First-principles data

Fr2NiF6 in Fm-3m, cubic, F_i^{×} center, 36-atom cell, from the pure elements by GGA-PBEsol (remark: doubtful: the cell's symmetry or starting geometry may have kept it from a lower structure) → formation energy E_f 0.98 eV
SiGe(100) in C2, monoclinic, 3.5 Å film, hydrogen-capped by TPSS → EA 2.46 eV
InAl4As2Sb3 in Cm, monoclinic, Sb_As^{×} center (site 2 of 2), 30-atom cell, from the pure elements by GGA-PBEsol → formation energy E_f 0.54 eV
Nb2MoNi in P4/mmm, tetragonal by HSE12s → mean density of states in a window of roughly ±0.4 eV centred on E_F 0.666 states/eV per atom
NaNiO2 in Pmmn, (010) surface, 6.8 Å film by r2SCAN+rVV10 → ionization potential (IP) 4.33 eV
Hf2WCr3 in R-3m, rhombohedral, Cr_Hf^{×} center, 24-atom cell, from the pure elements by MACE-MPA-0 (machine-learned potential) → formation energy E_f 1.89 eV
La3RuIn in P63/mmc by GGA-PBEsol → compression modulus 46 GPa
Zr3FeCu in C2/m, (110) surface, 9.1 Å film by r²SCAN → mean nearest-neighbour distance 2.422 angstrom, slab thickness between the outermost nuclei 8.694 angstrom, minimum interatomic distance 2.190 angstrom
La2Ti2SiO9 in C2/m, V substituting for Ti (site 1 of 2), 1 in 4 by GGA-PBEsol → calculated ε(lowest unoccupied) − ε(highest occupied) 0.000 eV
Cs3MnO3 in P1, neutral Cs vacancy (5-fold site), 28-atom cell by HSE → calculated widest DOS gap near the Fermi level E_F 2.402 eV, calculated ε(lowest unoccupied) − ε(highest occupied) 2.402 eV, total spin moment m_s of the cell 1 Bohr magnetons, largest on-site spin moment 3.306 Bohr magnetons
La6Rh2CoAu in R3, rhombohedral, Pt_Rh center (next to 1 Au and 6 La), 1 in 8 by r2SCAN+SOC (remark: doubtful: it includes the strain energy of another functional's geometry) → energy of substitution -0.73 eV
HfTiPt3Ni3 in Fmmm, orthorhombic by MACE-MPA-0 (machine-learned potential) → Voigt–Reuss–Hill shear modulus 106.6 GPa, Young's modulus (Voigt–Reuss–Hill average) 275.2 GPa, maximum phonon frequency at Γ (simulation cell) 231.2 cm-1, formation energy referenced to the Pmmm phases of Ti2Pt3Ni3 and Hf2Pt3Ni3 9.696 meV atom⁻¹, ν_H 0.291, longitudinal acoustic velocity (polycrystalline average) 5.001 km s⁻¹
MgAg2Cu(110) in Fm-3m, cubic, 8.9 Å film by GGA-PBEsol → mean density of states in a window of roughly ±0.2 eV centred on E_F 0.403 states/eV per atom
BaPtSi3 in I4mm, tetragonal, V_Pt^{×} center, 25-atom cell by MS-PBEl → mean density of states in a window of roughly ±0.4 eV centred on E_F 0.319 states/eV per atom
Ti8AlSb2 in C2/m, monoclinic by HSE → mean density of states in a window of roughly ±0.4 eV centred on E_F 0.723 states/eV per atom
TiRuAgAl in I-4m2 by r2SCAN+SOC → mean density of states in a window of roughly ±0.4 eV centred on E_F 0.696 states/eV per atom